Simulation summary

Calculations on the reaction [C5H14NSi]* + TaCl5 → Cl* + [C5H14NSi]TaCl4* at a full inhibitor layer of (dimethylamino)trimethylsilane (bound by SiMe3(NMe2) → SiC5H14N* + ½ H2; 2.0 per nm²) on bare W(110) (1.48 nm² cell) with r2SCAN+rVV10 (remark: not checked against measurements; an unconfirmed saddle; its electronic state is in doubt) yield an energy of the transition state with respect to the separated reactants of -0.15 eV and an activation energy from the adsorbed state of 0.76 eV.

With rev-vdW-DF2//r2SCAN+rVV10, we obtain for the reaction O-H* + Mo(PhEt)2 → O-Mo(PhEt)(PhEt·H)* (Mo(PhEt)2 = bis(ethylbenzene)molybdenum) at a full inhibitor layer of (dimethylamino)trimethylsilane (bound by SiMe3(NMe2) + H* → SiC3H9* + C2H7N; 2.7 per nm²), less one molecule per cell, on amorphous Al$_2$O$_3$ film surface with an areal OH density of 7.2/nm² (1.11 nm² supercell) (remark: not checked against measurements; one patch of a glass that a learned potential made; the slab has a lower form) an energy of the transition state with respect to the separated reactants of 0.89 eV, a transition-state destabilization by the inhibitor (positive if raised), inhibited minus uninhibited surface at their respective best sites of 0.43 eV and a reaction energy from the separated reactants to the adsorbed products of 0.31 eV.

Calculations on the reaction [C2F3O2]* + Mo(CO)6 → [C2F3O2]Mo(CO)5* + CO at a full inhibitor layer of CF3COOH (bound by CF3COOH + OH* → C2O2F3* + H2O; 3.4 per nm²), less one molecule per cell, on amorphous SiO2 with 4.1 OH per nm² (1.45 nm² cell) with HSE06-D3(BJ)//r2SCAN+rVV10 (remark: not checked against measurements; an unconfirmed saddle; one patch of a glass that a learned potential made; the slab has a lower form) yield an energy of the transition state with respect to the separated reactants of 0.86 eV and an activation energy from the adsorbed state of 1.48 eV.

Calculations on the reaction Si-C + HCl → Si-Cl + H-C of one molecule with one Si-C bond in hydrogenated amorphous SiCN with 39 atomic percent hydrogen (simulated as Si$_{36}$N$_{22}$C$_{28}$H$_{54}$) (lowest of all such bonds tested) with r2SCAN+rVV10 (remark: barely checked against measurements; the glass is a bond-switching model; probably about 0.2 eV too low, to judge by coupled cluster on molecules; the molecule may have easier ways to react) yield a reaction barrier measured from the free molecule and the empty glass of -0.07 eV.